CsCl-type CsCl, neutral Cl-site vacancy (V<sub>Cl</sub>), charge state 0, unpaired electrons: 1; RPA+ on r²SCAN's orbitals (remark: this method missed its lab check); formation energy referenced to half an isolated Cl<sub>2</sub> molecule 4.99 eV